Task: estimate the r2SCAN result for As₄Cr₃Fe [P2/m].
Answer: density 6.38 g/cm³, energy above competing phases 33 meV/atom, cohesive energy 3.62 eV/atom and states at Fermi level 0.28 per eV per atom

Q: What does r²SCAN+rVV10 give for Hg₃Li₄Sb [Im3̄m]?
A: The density is 8.51 g/cm³, the energy above competing phases is 64 meV/atom, the cohesive energy is 1.85 eV/atom and the states at Fermi level is 0.34 per eV per atom.

Task: estimate the r²SCAN+rVV10 result for chalcopyrite As₂CdSi.
Answer: density 5.09 g/cm³, energy above competing phases -49 meV/atom and cohesive energy 3.26 eV/atom
Experimentally, it has a density of 5.12 g/cm³ (chalcopyrite, 298 K, X-ray).

Task: estimate the r2SCAN result for Au₃Bi₄Cs₂ [Fmmm].
Answer: density 8.36 g/cm³, energy above competing phases 32 meV/atom, cohesive energy 2.59 eV/atom and states at Fermi level 0.33 per eV per atom

Task: estimate the r2SCAN result for BiLa₃O₆ [R3̄].
Answer: density 6.61 g/cm³ and cohesive energy 6.17 eV/atom

Q: What does r2SCAN give for Lu₂MoO₆ [C2/c]?
A: The density is 8.21 g/cm³, the energy above competing phases is -31 meV/atom and the cohesive energy is 6.65 eV/atom.

Task: estimate the r2SCAN result for Cd4SeS3 [Pmn21].
Answer: density 4.95 g/cm³, energy above competing phases 2 meV/atom and cohesive energy 2.76 eV/atom

Q: What does r2SCAN give for MgSnP2 [I-42d]?
A: The density is 3.40 g/cm³, the energy above competing phases is -10 meV/atom and the cohesive energy is 3.35 eV/atom.

Task: estimate the r2SCAN result for Heusler AlCu₂Hf [Fm3̄m].
Answer: density 9.45 g/cm³, energy above competing phases 14 meV/atom, cohesive energy 4.79 eV/atom and states at Fermi level 0.28 per eV per atom

Q: What does r2SCAN give for Hf₆NZn₆ [Fd3̄m]?
A: The density is 11.64 g/cm³, the energy above competing phases is -6 meV/atom, the cohesive energy is 4.54 eV/atom and the states at Fermi level is 0.80 per eV per atom.

Task: estimate the r2SCAN result for Y4TeSe3 [P63/mmc].
Answer: density 5.93 g/cm³, energy above competing phases 6 meV/atom, cohesive energy 5.20 eV/atom and states at Fermi level 0.38 per eV per atom

Q: What does r2SCAN give for Co₇Fe₃ [C2/m]?
A: The density is 8.57 g/cm³, the energy above competing phases is 17 meV/atom, the cohesive energy is 4.82 eV/atom and the states at Fermi level is 0.71 per eV per atom.

Q: What does r2SCAN give for GeMnPd [P6̄2m]?
A: The density is 8.42 g/cm³, the energy above competing phases is -23 meV/atom, the cohesive energy is 4.14 eV/atom and the states at Fermi level is 0.41 per eV per atom.

Task: estimate the r2SCAN result for Al₄CaSr [Imm2].
Answer: density 2.73 g/cm³, energy above competing phases 24 meV/atom, cohesive energy 3.35 eV/atom and states at Fermi level 0.23 per eV per atom

Q: What does r2SCAN give for quaternary Heusler CoMnNiSn?
A: The density is 8.78 g/cm³, the energy above competing phases is -15 meV/atom, the cohesive energy is 4.16 eV/atom and the states at Fermi level is 0.21 per eV per atom.

Task: estimate the r²SCAN+U result for ludwigite-type BGaNi₂O₅.
Answer: density 5.53 g/cm³ and energy above competing phases -22 meV/atom